Formula	Space group	System	Functional	Remark	Result
ZrOS	P213	-	DFT (r2SCAN)	without LO-TO splitting	top optical phonon 579 cm⁻¹
MnPF	P-1	-	DFT (r2SCAN)	-	vibrational free energy (50 K) 43 meV/atom; vibrational free energy (100 K) 40 meV/atom; vibrational free energy (200 K) 27 meV/atom; vibrational free energy (298 K) 3 meV/atom; vibrational free energy (600 K) -109 meV/atom; vibrational free energy (1000 K) -316 meV/atom
CuAsO$_3$	R$\bar{3}$	-	DFT (r2SCAN)	has imaginary modes; without LO-TO splitting	top optical phonon 665 cm⁻¹
CrN	P63/mmc	at 600 K	DFT (r2SCAN)	-	frequency below which heat is carried (50%) 144 cm-1; frequency below which heat is carried (90%) 287 cm-1